Computed values

| Crystal | Space group | System | Method | Result |
|---|---|---|---|---|
| Pt-Ni-Bi compound Pt₆NiBi | P4/mmm, No. 123 | - | OFR2 | calculated band gap 0.0 eV |
| W-Co-Pt-Ni compound W₆CoPtNi₄ | Amm2, No. 38 | - | PET-OMat-S (machine-learned potential) | modulus of rigidity (Hill average) 94.38 GPa; E_Hill 251.8 GPa; Poisson's ratio (Hill) 0.334; vL (polycrystal) 4.864 km s⁻¹; vt (polycrystal) 2.427 km s⁻¹; Debye temperature (elastic) 338.4 K |
| PtTi4Al5 | P4/m | +2.4% uniaxial strain along [001], other dimensions held | r2SCAN meta-GGA | mean nearest-neighbour (NN) spacing 2.695 angstrom; min. Pt–1NN distance 2.599 angstrom; longest Pt–X distance (X = first-shell neighbor) 2.599 angstrom |
| ordered CdGe₀.₅Si₀.₅P₂ | I4̄, No. 82 | - | r2SCAN meta-GGA | directional harmonic mean hole mass ⟨1/mh*⟩⁻¹ 0.270 m₀ |